DFT results

deposition of solid W from one WOCl₄(g) and 2 H₂O(g), releasing 3/2 O₂(g) and 4 HCl(g)
functional: RPBE//rev-vdW-DF2
remark: this method missed its lab check, putting depositions too far uphill
reaction energy (electronic): 8.30 eV
Gibbs free energy change at 200 °C for gaseous reactants and products each at 1 bar: 6.35 eV
Gibbs free energy change at 300 °C for gaseous reactants and products each at 1 bar: 6.02 eV
Gibbs free energy change at 400 °C for gaseous reactants and products each at 1 bar: 5.69 eV

the reaction 1/2 [Cu(iPr-amd)]2(g) + 1/2 [Al(N(CH3)2)3]2(g) → Cu(s) + Al(N(CH3)2)2(iPr-amd)(g) + CH3NCH2(g) + 1/2 H2(g), iPr-amd: N,N'-diisopropylacetamidinate
functional: rev-vdW-DF2
remark: this method missed its lab check, putting depositions too far uphill
reaction energy (electronic): 0.48 eV
Gibbs free energy change at 200 °C for gaseous reactants and products each at 1 bar: -1.05 eV
Gibbs free energy change at 300 °C for gaseous reactants and products each at 1 bar: -1.33 eV
Gibbs free energy change at 400 °C for gaseous reactants and products each at 1 bar: -1.60 eV

reaction Ni(Me-amd)2(g) + H2(g) → Ni(s) + 4 HCN(g) + 4 CH4(g), Me-amd: N,N'-dimethylacetamidinate
functional: RPBE//rev-vdW-DF2
remark: this method missed its lab check, putting depositions too far uphill
reaction energy (electronic): 0.71 eV
Gibbs free energy change at 200 °C for gaseous reactants and products each at 1 bar: -3.98 eV
Gibbs free energy change at 300 °C for gaseous reactants and products each at 1 bar: -4.87 eV
Gibbs free energy change at 400 °C for gaseous reactants and products each at 1 bar: -5.74 eV

deposition of one formula unit of solid CoSi₂ from one Co(CO)₃(NO)(g) and 2 SiH₂I₂(g), releasing 3 CO(g), NO(g) and 4 HI(g)
functional: rev-vdW-DF2
remark: this method missed its lab check, putting depositions too far uphill
reaction energy (electronic): 4.74 eV
Gibbs free energy change at 200 °C for gaseous reactants and products each at 1 bar: 1.33 eV
Gibbs free energy change at 300 °C for gaseous reactants and products each at 1 bar: 0.70 eV
Gibbs free energy change at 400 °C for gaseous reactants and products each at 1 bar: 0.07 eV

reaction Pt(MeCp)(CH3)3(g) + 9 (CH3)2NNH2(g) → Pt(s) + 9 CH3NCH2(g) + 9 HCN(g) + 17 H2(g)
functional: r2SCAN+rVV10//rev-vdW-DF2
remark: this method missed its lab check, putting depositions too far uphill
reaction energy (electronic): 19.13 eV
Gibbs free energy change at 200 °C for gaseous reactants and products each at 1 bar: -2.45 eV
Gibbs free energy change at 300 °C for gaseous reactants and products each at 1 bar: -5.97 eV
Gibbs free energy change at 400 °C for gaseous reactants and products each at 1 bar: -9.54 eV

the reaction MoBr4(g) + Si3H8(g) → MoSi2(s) + SiBr4(g) + 4 H2(g)
functional: RPBE//rev-vdW-DF2
remark: this method missed its lab check, putting depositions too far uphill
reaction energy (electronic): -3.19 eV
Gibbs free energy change at 200 °C for gaseous reactants and products each at 1 bar: -4.41 eV
Gibbs free energy change at 300 °C for gaseous reactants and products each at 1 bar: -4.62 eV
Gibbs free energy change at 400 °C for gaseous reactants and products each at 1 bar: -4.85 eV

the reaction RuCp2(g) + 5/2 AlH(CH3)2(g) → RuAl(s) + 3/2 Al(CH3)3(g) + 7/2 CH3CCH(g)
functional: rev-vdW-DF2
remark: this method missed its lab check, putting depositions too far uphill
reaction energy (electronic): 2.26 eV
Gibbs free energy change at 200 °C for gaseous reactants and products each at 1 bar: 0.86 eV
Gibbs free energy change at 300 °C for gaseous reactants and products each at 1 bar: 0.56 eV
Gibbs free energy change at 400 °C for gaseous reactants and products each at 1 bar: 0.25 eV

reaction Ir(acac)(CO)2(g) + B2H6(g) → Ir(s) + 3/2 C2H4(g) + 4 CO(g) + 1/2 H2(g) + 2 BH3(g), acac: acetylacetonate
functional: rev-vdW-DF2
remark: this method missed its lab check, putting depositions too far uphill
reaction energy (electronic): 6.84 eV
Gibbs free energy change at 200 °C for gaseous reactants and products each at 1 bar: 1.87 eV
Gibbs free energy change at 300 °C for gaseous reactants and products each at 1 bar: 0.97 eV
Gibbs free energy change at 400 °C for gaseous reactants and products each at 1 bar: 0.08 eV

the reaction MoCp(CO)2(NO)(g) + 1/2 CH3CH(CH3)OH(g) → Mo(s) + 1/2 CpH(g) + 1/2 CH3C(CH3)O(g) + 5/8 CH2CHCCH(g) + 3/2 CO2(g) + 1/2 HCN(g) + 1/4 N2(g)
functional: RPBE//rev-vdW-DF2
remark: this method missed its lab check, putting depositions too far uphill
reaction energy (electronic): 0.53 eV
Gibbs free energy change at 200 °C for gaseous reactants and products each at 1 bar: -1.32 eV
Gibbs free energy change at 300 °C for gaseous reactants and products each at 1 bar: -1.68 eV
Gibbs free energy change at 400 °C for gaseous reactants and products each at 1 bar: -2.03 eV